First-principles data

## cubic Sc3TlB (Pm-3m)
r²SCAN results
interband ε2 (3 eV): 15
interband ε2 (5 eV): 6.7

## monoclinic AgSb2O6 (C2/m)
r²SCAN results
largest spin moment within a sphere: 0.46 μB

## hexagonal LiTl3Mo2O8 (P63mc)
r²SCAN results
hole mass (in the ab plane): 1.1 m_e
hole mass (along c): 35 m_e

## trigonal Y2Cu6Al (P-3m1)
r²SCAN results
elastic constant (C11): 150 GPa
elastic constant (C12): 64.8 GPa
elastic constant (C13): 91.6 GPa
elastic constant (C33): 149 GPa
elastic constant (C44): 38.7 GPa
elastic constant (C14): 19.5 GPa

## LiTi2CoIr2Al2 (P-4m2), 193Ir Mössbauer spectrum
r²SCAN results
mean isomer shift against Ir metal: 1.47 mm/s

## Ca2NiSi3 (Fmmm)
r²SCAN results
mean Bader basin volume (Ca): 13.8 Å³
mean Bader basin volume (Ni): 20.1 Å³
mean Bader basin volume (Si): 23.8 Å³

## hexagonal RbMo3Te3 (P63/m)
r2SCAN+rVV10 results
states at the Fermi level per eV per atom of its element (Mo 4d): 0.23
states at the Fermi level per eV per atom of its element (Te 5s): 0.001
states at the Fermi level per eV per atom of its element (Te 5p): 0.043

## orthorhombic Mn5Al (Cmmm)
r²SCAN results
remark: metallic, and in good metals electrons carry most of the heat
bulk over shear modulus: 1.72
longitudinal sound speed: 5.19 km/s
transverse sound speed: 2.97 km/s
mean sound speed: 3.30 km/s
Debye temperature: 401 K
minimum lattice thermal conductivity: 1.0 W/(m K)

## orthorhombic GaTa2V2Se8 (Imm2)
r²SCAN results
electrons per atom (filled shells, Se 4p): 4.5
band centre from the valence band top (filled shells, Se 4p): -3.34 eV

## orthorhombic LaZrS3 (Pnma)
r²SCAN results
resistivity times mean free path along worst axis: 660 ×10⁻¹⁶ Ω m²

## monoclinic Li2Cr(CO3)(PO4) (P21)
HSE results
computed least direct gap: 5.22 eV

## Fe8Ni (I4/mmm)
r²SCAN results
plasma frequency: 6.03 eV
rms Fermi velocity: 6.43 ×10⁵ m/s
resistivity times mean free path: 10.6 ×10⁻¹⁶ Ω m²
lowest plasma frequency: 5.95 eV
highest plasma frequency: 6.19 eV
resistivity times mean free path along best axis: 9.08 ×10⁻¹⁶ Ω m²